Simulation summary

SnSiO$_{4}$ (space group P2$_{1}$), P$_{\mathrm{O}}$ defect (site 1 of 4), 1 in 16
functional: MACE-MPA-0 (machine-learned potential)
substitution energy: 4.94 eV

PtPdTe$_{2}$Se$_{2}$ (space group P3m1), neutral Pd$_{\mathrm{i}}$ defect, 36-atom cell
functional: PBEsol
greatest distance moved by any host atom: 0.298 Å

SnSSe, As$_{\mathrm{Se}}$ defect in a sheet, 14.3% As
functional: r²SCAN
remark: doubtful
work function: 6.08 eV

L12 Fe3Ga (space group Pm-3m), (111) surface, 8.4 Å film
functional: PBE
remark: doubtful
spin polarization around the Fermi energy: -60.92 %

AlSb (space group F-43m), (110) surface, 6.5 Å film
functional: PBEsol+D3
work function: 4.96 eV
experimental value: work function = 4.86 eV (single crystal, (110) face, p-type, cleaved facet)

Ga$_{7}$AlSb$_{3}$As$_{5}$ (space group Pm)
functional: PET-MAD-S 1.6 (machine-learned potential)
VRH shear modulus G: 36.65 GPa
polycrystalline Young's modulus (Hill): 90.99 GPa
highest Γ-point phonon frequency of the simulation cell: 337.4 cm-1

ilmenite-type potassium metaantimonate, Mo$_{\mathrm{Sb}}$ defect, 1 in 8
functional: HSE06@PBE
calculated widest gap in the density of states around E$_{F}$: 2.653 eV
calculated ε(lowest unoccupied) − ε(highest occupied): 1.405 eV
total magnetic moment per cell: 1 μ_B
largest atomic spin magnetic moment: 0.669 μ_B

TaNS (space group P4/nmm)
functional: PBE
mean atomic volume: 12.8 Å3/atom

CdMg4O5 (space group Cm)
functional: SevenNet-0 (machine-learned potential)
VRH shear modulus G: 40.17 GPa
polycrystalline Young's modulus (Hill): 107.2 GPa
highest Γ-point phonon frequency of the simulation cell: 554.6 cm-1

BaNiS$_{2}$ (space group P4/nmm)
functional: PBE
ΔE$_{f}$: -1.23 eV/atom

In$_{2}$Ga$_{2}$PSb$_{3}$ (space group R3m), Pb$_{\mathrm{Ga}}$ defect (next to 3 P and 1 Sb), 25% Pb
functional: PBEsol
lattice constant a: 4.446 Å
c-axis length: 43.34 Å
⟨d$_{NN}$⟩ (dopant site, 4-fold coordination): 2.767 Å
volume change per atom: 5.254 %

AlBN$_{2}$ (space group P3m1), (11-20)-oriented surface, 8.6 Å film
functional: WC
calculated bandgap: 2.85 eV

zinc-blende BP (space group F-43m), (110) surface, 16.0 Å film
functional: PBEsol
EA: 5.20 eV

Si$_{2}$CGe (space group R3m)
functional: PBEsol
D(E) averaged from about 0.4 eV below to about 0.4 eV above E$_{F}$: 0.143 states/eV per atom

ScGaAl2O6 (space group Cm), neutral Al vacancy (site 2 of 2), 30-atom cell
functional: PBEsol
remark: doubtful: the moment doesn't fit the electron count, so bands are partly filled on this k-mesh
total magnetic moment per cell: 1.432 μ_B
largest atomic spin magnetic moment: 0.597 μ_B

In$_{2}$HfSiO$_{7}$ (space group Cm)
functional: MACE-MPA-0+D3(BJ) (machine-learned potential)
bulk elastic modulus: 111 GPa